Computed values

Ti₃Cu₃Sb₄ in R3m by r2SCAN+rVV10 (remark: the magnetic order is undecided) → maximum on-site magnetic moment 0.77 μ_B, spontaneous magnetization 0.07 T, magnitude of the spin polarisation P at the Fermi energy 33 %, E(lowest non-FM order) − E(FM) 1 meV per magnetic atom